With r2SCAN+rVV10, we obtain for In2TlCs3Br6 [No. 12] a hole effective mass at 14 degrees from the crystallographic a direction of 2.3 m₀, a hole mass along the b-axis of 3.4 m₀ and an effective hole mass along a direction tilted 14° from the normal to the a–b plane of 11 m₀.
With DFT-r2SCAN, we obtain for Pu2BaRb2O7 [No. 139] a hole effective mass in the ab plane of 3.0 m₀.
With r2SCAN+rVV10, we obtain for C14H21NO [No. 4] a hole effective mass along the c axis of 16 m₀ and a hole mass along the b-axis of 19 m₀.
With r2SCAN+rVV10, we obtain for BaSe2 [No. 8] a hole mass along the b-axis of 0.78 m₀, a hole effective mass along the a axis of 0.88 m₀ and a hole effective mass perpendicular to the ab plane of 26 m₀.
Calculations on ordered Rb1.5Na0.5MgBr4 [No. 164] with r2SCAN+rVV10 yield a hole effective mass in the ab plane of 2.9 m₀ and a hole effective mass along the c axis of 36 m₀.
With DFT-r2SCAN, we obtain for Ca3P4 [Fdd2] a hole effective mass along the c axis of 1.3 m₀, a hole mass along the b-axis of 2.4 m₀ and a hole effective mass along the a axis of 2.5 m₀.
With r2SCAN+rVV10, we obtain for GeSb2Se4 [No. 166] a hole effective mass in the ab plane of 0.19 m₀ and a hole effective mass along the c axis of 0.31 m₀.
With r2SCAN+rVV10, we obtain for C17H17NO [No. 4] a hole effective mass along the a axis of 3.6 m₀ and a hole mass along the b-axis of 24 m₀.
Calculations on ZnLi3NaTeO6 [No. 5] with DFT-r2SCAN yield a hole effective mass along [10−1] of 5.1 m₀, a hole mass along the b-axis of 6.6 m₀ and a hole effective mass along [101] of 6.7 m₀.
Calculations on CaTlRbCl4 [No. 107] with r2SCAN+rVV10 yield a hole effective mass in the ab plane of 2.5 m₀ and a hole effective mass along the c axis of 12 m₀.
Calculations on VTl2LiBr6 [No. 2] with r2SCAN+U+rVV10 yield a hole effective mass mh* at 7° from [010] of 1.8 m₀, a hole effective mass at 13 degrees from the crystallographic a direction of 12 m₀ and an effective hole mass along a direction tilted 14° from the normal to the a–b plane of 22 m₀.
With r2SCAN+rVV10, we obtain for Na2SbBr5 [No. 5] a hole mass along the b-axis of 0.42 m₀, a hole mass 7° off the c-axis of 1.9 m₀ and a hole effective mass at 7° from the normal to the bc plane of 5.0 m₀.
Calculations on NbLi2RbS4 [No. 121] with r2SCAN+rVV10 yield a hole effective mass in the ab plane of 2.3 m₀ and a hole effective mass along the c axis of 1.6 m₀.
With r2SCAN+U+rVV10, we obtain for Ge2VBr6 [C2/m] a hole effective mass along a direction 28° from [101] of 1.0 m₀, a hole effective mass along a direction 13° from [10−1] of 1.8 m₀ and a hole mass along the b-axis of 2.3 m₀.
Calculations on C14H14OSe [No. 2] with r2SCAN+rVV10 yield a hole effective mass along a direction 7° from [11−1] of 1.9 m₀, a hole effective mass along a direction 14° from [1−1−1] of 17 m₀ and a hole effective mass along a direction 20° from [101] of 28 m₀.
Calculations on CrS6F2 [C2/m] with r2SCAN+rVV10 yield a hole effective mass along the a axis of 0.73 m₀ and a hole mass along the b-axis of 5.7 m₀.